First-principles data

crystal, symmetry, case, method, remark, surface energy [J/m2]
MoSi3C4(11-20) surface, P3m1, 7.7 Å thin film, revPBE, doubtful: it includes the strain energy of another functional's geometry, 2.26